baddeleyite-type HfO2, Co at an interstitial site, net spin 1 μB at charge 0 and 0 μB at charge -1 by r2SCAN (remark: such barriers missed their lab check, and real ones can be far lower) => classical capture barrier from the configuration-coordinate curves (electron capture at charge 0) 0.01 eV, Marcus capture barrier (electron capture at charge 0) 0.01 eV